Simulation summary

We ran r²SCAN on a 2D sheet of Cd2SSe and found that its lowest zone-center optical phonon frequency (negative if imaginary) is 58.89 cm^-1.